Formula, System, Functional, Remark, Result
"amorphous mixed oxide of indium, gallium and zinc in the atomic proportions 2:2:1", "O atom (bonded to 2 In, 1 Ga and 1 Zn; 2.77 Å from the defect) at interstitial H (charge -1; as H on metal; nearest metals In at 1.7 Å, Ga at 2.5 Å, Ga at 2.6 Å, Zn at 3.2 Å and Ga at 3.3 Å)", r2SCAN, "not checked against measurements; a learned potential made the glass; usually not the lowest form at this charge; includes a lasting rearrangement of the glass; without the cell's charged background, about 0.2 eV higher per unit of positive charge; with the core hole its sign may differ", initial-state O 1s binding-energy shift (relative to its element's mean in the defect-free film) -0.26 eV; initial-state O 1s binding-energy shift (relative to the same atom without the defect) -0.09 eV
amorphous InGaZnO4 (cooled at 3 K/ps), "O atom (bonded to 1 In, 1 Ga and 1 Zn; 2.12 Å from the defect) at an O vacancy (charge +2; the missing O was bonded to 1 Ga and 2 Zn; nearest metals Ga at 2.0 Å, Zn at 2.1 Å, Zn at 2.7 Å, Ga at 3.1 Å and Ga at 3.1 Å)", r2SCAN, "not checked against measurements; a learned potential made the glass; the structure isn't a minimum in HSE06; includes a lasting rearrangement of the glass; without the cell's charged background, about 0.2 eV higher per unit of positive charge; with the core hole its sign may differ", initial-state O 1s binding-energy shift (relative to its element's mean in the defect-free film) 0.09 eV; initial-state O 1s binding-energy shift (relative to the same atom without the defect) 0.10 eV
amorphous ternary oxide containing indium and zinc in a mole ratio of 1 to 1, "O atom (of a hydroxyl; neighbours In at 2.25 Å (which has 5 O), In at 2.31 Å (5 O), In at 2.50 Å (5 O); H at 0.973 Å; 0.97 Å from the defect) at interstitial H (charge -1; as a hydroxyl; nearest metals In at 2.6 Å, Zn at 2.6 Å, In at 2.6 Å, Zn at 2.7 Å and In at 2.9 Å)", r2SCAN, "not checked against measurements; a learned potential made the glass; it may ionize in a larger cell; metals trap two of the electrons, and in HSE06 such forms are almost never as stable as charge +1; without the cell's charged background, about 0.2 eV higher per unit of positive charge; with the core hole its sign may differ", initial-state O 1s binding-energy shift (relative to its element's mean in the defect-free film) 0.57 eV; initial-state O 1s binding-energy shift (relative to the same atom without the defect) 0.91 eV
"amorphous mixed oxide of indium, gallium and zinc in the atomic proportions 1:1:4", "O atom (bonded to 1 In and 3 Zn; 3.56 Å from the defect) at interstitial H (charge -1; as a hydroxyl; nearest metals Zn at 2.2 Å, Zn at 2.4 Å, Zn at 2.4 Å, Ga at 2.6 Å and In at 2.9 Å)", r2SCAN, "not checked against measurements; a learned potential made the glass; it may ionize in a larger cell; metals trap two of the electrons, and in HSE06 such forms are almost never as stable as charge +1; without the cell's charged background, about 0.2 eV higher per unit of positive charge; with the core hole its sign may differ", initial-state O 1s binding-energy shift (relative to its element's mean in the defect-free film) 0.20 eV; initial-state O 1s binding-energy shift (relative to the same atom without the defect) -0.08 eV
amorphous In-Ga-Zn oxide (In:Ga:Zn = 3:1:1), "O atom (bonded to 2 In and 2 Zn; 3.40 Å from the defect) at interstitial H (charge +1; as a hydroxyl; nearest metals Zn at 2.4 Å, Zn at 2.4 Å, In at 2.6 Å, Zn at 2.8 Å and Zn at 2.9 Å)", r2SCAN, "not checked against measurements; a learned potential made the glass; without the cell's charged background, about 0.2 eV higher per unit of positive charge; with the core hole its sign may differ", initial-state O 1s binding-energy shift (relative to its element's mean in the defect-free film) 0.07 eV; initial-state O 1s binding-energy shift (relative to the same atom without the defect) 0.26 eV
amorphous In-Ga-Zn oxide (In:Ga:Zn = 3:1:2), "O atom (bonded to 3 In and 1 Ga; 3.93 Å from the defect) at an O vacancy (charge +2; the missing O was bonded to 2 In and 1 Ga; nearest metals In at 2.2 Å, In at 2.5 Å, Ga at 3.0 Å, Ga at 3.1 Å and In at 3.3 Å)", r2SCAN, "not checked against measurements; a learned potential made the glass; includes a lasting rearrangement of the glass; without the cell's charged background, about 0.2 eV higher per unit of positive charge; with the core hole its sign may differ", initial-state O 1s binding-energy shift (relative to its element's mean in the defect-free film) 0.50 eV; initial-state O 1s binding-energy shift (relative to the same atom without the defect) 0.09 eV
"amorphous mixed oxide of indium, gallium and zinc in the atomic proportions 1:3:2", "O atom (bonded to 2 Ga and 1 Zn; 2.93 Å from the defect) at interstitial H (charge -1; as H on metal; nearest metals Ga at 1.5 Å, Zn at 2.6 Å, Ga at 3.0 Å, Ga at 3.0 Å and Ga at 3.1 Å)", r2SCAN, "not checked against measurements; a learned potential made the glass; usually not the lowest form at this charge; without the cell's charged background, about 0.2 eV higher per unit of positive charge; with the core hole its sign may differ", initial-state O 1s binding-energy shift (relative to its element's mean in the defect-free film) 0.07 eV; initial-state O 1s binding-energy shift (relative to the same atom without the defect) -0.01 eV
amorphous In-Zn oxide (In:Zn = 2:1), "O atom (bonded to 3 In; 2.35 Å from the defect) at interstitial H (charge -1; as a hydroxyl; nearest metals Zn at 2.3 Å, Zn at 2.5 Å, In at 2.7 Å, In at 2.9 Å and In at 2.9 Å)", r2SCAN, "not checked against measurements; a learned potential made the glass; it may ionize in a larger cell; metals trap two of the electrons, and in HSE06 such forms are almost never as stable as charge +1; includes a lasting rearrangement of the glass; without the cell's charged background, about 0.2 eV higher per unit of positive charge; with the core hole its sign may differ", initial-state O 1s binding-energy shift (relative to its element's mean in the defect-free film) -0.03 eV; initial-state O 1s binding-energy shift (relative to the same atom without the defect) 0.17 eV
"amorphous mixed oxide of indium, gallium and zinc in the atomic proportions 4:1:1", "O atom (bonded to 2 In and 1 Ga; 2.81 Å from the defect) at an O vacancy (charge 0; the missing O was bonded to 2 In and 2 Ga; nearest metals Ga at 1.5 Å, Ga at 1.7 Å, In at 2.3 Å, In at 2.4 Å and Ga at 3.4 Å)", r2SCAN, not checked against measurements; a learned potential made the glass; the structure isn't a minimum in HSE06; with the core hole its sign may differ, initial-state O 1s binding-energy shift (relative to its element's mean in the defect-free film) 0.24 eV; initial-state O 1s binding-energy shift (relative to the same atom without the defect) -0.02 eV
"amorphous mixed oxide of indium, gallium and zinc in the atomic proportions 2:1:1", "O atom (bonded to 4 In; 3.45 Å from the defect) at interstitial H (charge -1; as a hydroxyl; nearest metals In at 2.8 Å, In at 2.8 Å, In at 2.9 Å, In at 3.0 Å and In at 3.1 Å)", r2SCAN, "not checked against measurements; a learned potential made the glass; it may ionize in a larger cell; metals trap two of the electrons, and in HSE06 such forms are almost never as stable as charge +1; includes a lasting rearrangement of the glass; without the cell's charged background, about 0.2 eV higher per unit of positive charge; with the core hole its sign may differ", initial-state O 1s binding-energy shift (relative to its element's mean in the defect-free film) 0.18 eV; initial-state O 1s binding-energy shift (relative to the same atom without the defect) 0.03 eV
amorphous ternary oxide containing indium and zinc in a mole ratio of 5 to 1, "O atom (bonded to 2 In and 1 Zn; 3.30 Å from the defect) at an O vacancy (charge +2; the missing O was bonded to 4 In and 1 Zn; nearest metals Zn at 2.2 Å, In at 2.5 Å, In at 2.6 Å, In at 2.7 Å and In at 2.8 Å)", r2SCAN, "not checked against measurements; a learned potential made the glass; without the cell's charged background, about 0.2 eV higher per unit of positive charge; with the core hole its sign may differ", initial-state O 1s binding-energy shift (relative to its element's mean in the defect-free film) 0.14 eV; initial-state O 1s binding-energy shift (relative to the same atom without the defect) 0.22 eV
amorphous In-Ga oxide (In:Ga = 1:5), "O atom (bonded to 3 Ga; 3.27 Å from the defect) at an O vacancy (charge 0; the missing O was bonded to 3 Ga; nearest metals Ga at 1.5 Å, Ga at 1.6 Å, Ga at 2.3 Å, In at 3.1 Å and Ga at 3.4 Å)", r2SCAN, not checked against measurements; a learned potential made the glass; with the core hole its sign may differ, initial-state O 1s binding-energy shift (relative to its element's mean in the defect-free film) 0.16 eV; initial-state O 1s binding-energy shift (relative to the same atom without the defect) -0.20 eV
"amorphous mixed oxide of indium, gallium and zinc in the atomic proportions 1:2:1", "O atom (bonded to 2 In and 1 Ga; 3.49 Å from the defect) at interstitial H (charge -1; as a hydroxyl; nearest metals In at 2.6 Å, Ga at 2.6 Å, In at 2.6 Å, Ga at 2.9 Å and Ga at 3.3 Å)", r2SCAN, "not checked against measurements; a learned potential made the glass; metals trap two of the electrons, and in HSE06 such forms are almost never as stable as charge +1; includes a lasting rearrangement of the glass; without the cell's charged background, about 0.2 eV higher per unit of positive charge; with the core hole its sign may differ", initial-state O 1s binding-energy shift (relative to its element's mean in the defect-free film) 0.07 eV; initial-state O 1s binding-energy shift (relative to the same atom without the defect) 0.36 eV
"amorphous mixed oxide of indium, gallium and zinc in the atomic proportions 3:2:1", "O atom (bonded to 2 In and 1 Ga; to 2 In and 2 Ga without the defect; 2.56 Å from the defect) at an O vacancy (charge +2; the missing O was bonded to 4 In; nearest metals In at 2.4 Å, In at 2.6 Å, In at 2.6 Å, In at 2.7 Å and Ga at 3.8 Å)", r2SCAN, "not checked against measurements; a learned potential made the glass; without the cell's charged background, about 0.2 eV higher per unit of positive charge; with the core hole its sign may differ", initial-state O 1s binding-energy shift (relative to its element's mean in the defect-free film) 0.29 eV; initial-state O 1s binding-energy shift (relative to the same atom without the defect) 0.10 eV
amorphous ternary oxide containing indium and gallium in a mole ratio of 1 to 2, "O atom (bonded to 1 In and 2 Ga; 3.13 Å from the defect) at an O vacancy (charge 0; the missing O was bonded to 1 In and 2 Ga; nearest metals Ga at 1.4 Å, Ga at 2.0 Å, In at 2.1 Å, Ga at 3.4 Å and Ga at 3.4 Å)", r2SCAN, not checked against measurements; a learned potential made the glass; with the core hole its sign may differ, initial-state O 1s binding-energy shift (relative to its element's mean in the defect-free film) 0.19 eV; initial-state O 1s binding-energy shift (relative to the same atom without the defect) -0.11 eV
amorphous In-Zn oxide (In:Zn = 1:3), "O atom (neighbours Zn at 2.03 Å (which has 5 O), In at 2.04 Å (5 O), Zn at 2.05 Å (4 O), Zn at 2.11 Å (4 O); 2.87 Å from the defect) at interstitial H (charge -1; as H on metal; nearest metals Zn at 1.7 Å, Zn at 1.8 Å, In at 2.7 Å, Zn at 2.7 Å and Zn at 2.9 Å)", r2SCAN, "not checked against measurements; a learned potential made the glass; usually not the lowest form at this charge; without the cell's charged background, about 0.2 eV higher per unit of positive charge; with the core hole its sign may differ", initial-state O 1s binding-energy shift (relative to its element's mean in the defect-free film) 0.23 eV; initial-state O 1s binding-energy shift (relative to the same atom without the defect) 0.41 eV
Ga2O3 (amorphous), "O atom (bonded to 3 Ga; 2.63 Å from the defect) at interstitial H (charge -1; as H on metal; nearest metals Ga at 1.6 Å, Ga at 2.1 Å, Ga at 2.8 Å, Ga at 2.8 Å and Ga at 3.5 Å)", r2SCAN, "not checked against measurements; a learned potential made the glass; usually not the lowest form at this charge; without the cell's charged background, about 0.2 eV higher per unit of positive charge; with the core hole its sign may differ", initial-state O 1s binding-energy shift (relative to its element's mean in the defect-free film) 0.36 eV; initial-state O 1s binding-energy shift (relative to the same atom without the defect) -0.30 eV
amorphous ternary oxide containing gallium and zinc in a mole ratio of 1 to 5, "O atom (bonded to 4 Zn; 3.33 Å from the defect) at interstitial H (charge -1; as H on metal; nearest metals Zn at 1.7 Å, Zn at 1.8 Å, Zn at 2.6 Å, Zn at 3.3 Å and Zn at 3.3 Å)", r2SCAN, "not checked against measurements; a learned potential made the glass; usually not the lowest form at this charge; without the cell's charged background, about 0.2 eV higher per unit of positive charge; with the core hole its sign may differ", initial-state O 1s binding-energy shift (relative to its element's mean in the defect-free film) 0.43 eV; initial-state O 1s binding-energy shift (relative to the same atom without the defect) 0.02 eV
"amorphous mixed oxide of indium, gallium and zinc in the atomic proportions 2:1:3", "O atom (bonded to 2 In and 1 Ga; 3.15 Å from the defect) at an O vacancy (charge 0; the missing O was bonded to 2 In, 1 Ga and 1 Zn; nearest metals In at 1.9 Å, In at 2.2 Å, Ga at 2.4 Å, Zn at 3.0 Å and Zn at 3.4 Å)", r2SCAN, not checked against measurements; a learned potential made the glass; includes a lasting rearrangement of the glass; with the core hole its sign may differ, initial-state O 1s binding-energy shift (relative to its element's mean in the defect-free film) -0.31 eV; initial-state O 1s binding-energy shift (relative to the same atom without the defect) 0.06 eV
"amorphous mixed oxide of indium, gallium and zinc in the atomic proportions 4:2:3", "O atom (bonded to 3 In and 1 Zn; 3.10 Å from the defect) at an O vacancy holding one H (charge -1; as H on metal; the missing O was bonded to 1 In, 1 Ga and 2 Zn; nearest metals Zn at 1.6 Å, In at 2.0 Å, In at 2.2 Å, Zn at 2.3 Å and Ga at 3.0 Å)", r2SCAN, "not checked against measurements; a learned potential made the glass; it may ionize in a larger cell; metals trap two of the electrons, and in HSE06 such forms are almost never as stable as charge +1; without the cell's charged background, about 0.2 eV higher per unit of positive charge; with the core hole its sign may differ", initial-state O 1s binding-energy shift (relative to its element's mean in the defect-free film) -0.04 eV; initial-state O 1s binding-energy shift (relative to the same atom without the defect) -0.19 eV
amorphous ternary oxide containing gallium and zinc in a mole ratio of 1 to 2, "O atom (neighbours Zn at 1.93 Å (which has 4 O), Zn at 1.95 Å (4 O), Zn at 2.00 Å (4 O), Zn at 2.13 Å (4 O)), defect-free quenched configuration #1", r2SCAN, not checked against measurements; a learned potential made the glass, initial-state O 1s binding-energy shift (relative to its element's mean in the defect-free film) 0.11 eV
amorphous ternary oxide containing gallium and zinc in a mole ratio of 5 to 1, "O atom (bonded to 2 Ga and 1 Zn; 3.10 Å from the defect) at an O vacancy (charge +2; the missing O was bonded to 1 Ga and 2 Zn; nearest metals Ga at 2.3 Å, Zn at 2.9 Å, Ga at 2.9 Å, Zn at 2.9 Å and Ga at 3.3 Å)", r2SCAN, "not checked against measurements; a learned potential made the glass; without the cell's charged background, about 0.2 eV higher per unit of positive charge; with the core hole its sign may differ", initial-state O 1s binding-energy shift (relative to its element's mean in the defect-free film) 0.28 eV; initial-state O 1s binding-energy shift (relative to the same atom without the defect) 0.29 eV
amorphous ternary oxide containing indium and gallium in a mole ratio of 3 to 1, "O atom (bonded to 3 In and 1 Ga; 2.64 Å from the defect) at an O vacancy (charge +2; the missing O was bonded to 1 In and 2 Ga; nearest metals Ga at 2.1 Å, In at 2.3 Å, Ga at 2.8 Å, In at 3.4 Å and Ga at 3.4 Å)", r2SCAN, "not checked against measurements; a learned potential made the glass; includes a lasting rearrangement of the glass; without the cell's charged background, about 0.2 eV higher per unit of positive charge; with the core hole its sign may differ", initial-state O 1s binding-energy shift (relative to its element's mean in the defect-free film) 0.54 eV; initial-state O 1s binding-energy shift (relative to the same atom without the defect) 0.35 eV
"amorphous mixed oxide of indium, gallium and zinc in the atomic proportions 1:3:6", "O atom (bonded to 1 Ga and 3 Zn; 2.89 Å from the defect) at an O vacancy (charge 0; the missing O was bonded to 1 Ga and 3 Zn; nearest metals Zn at 2.1 Å, Zn at 2.1 Å, Zn at 2.5 Å, Ga at 2.6 Å and Ga at 3.1 Å)", r2SCAN, not checked against measurements; a learned potential made the glass; with the core hole its sign may differ, initial-state O 1s binding-energy shift (relative to its element's mean in the defect-free film) 0.67 eV; initial-state O 1s binding-energy shift (relative to the same atom without the defect) 0.16 eV